First-principles data

* Li$_{3}$In in Fm$\bar{3}$m, (110) surface, 4.7 Å thick film: r2SCAN (remark: doubtful: it includes the strain energy of another functional's geometry) specific surface energy 0.58 J/m2
* wurtzite copper(I) chloride, (11$\bar{2}$0) surface, 3.7 Å thick film: PET-OMat-S (machine-learned potential) specific surface energy 0.08 J/m2